{"formula": "LaAuGaAl2", "sg": "Imm2", "xc": "GGA-PBEsol", "cell volume per atom [A^3/atom]": 20}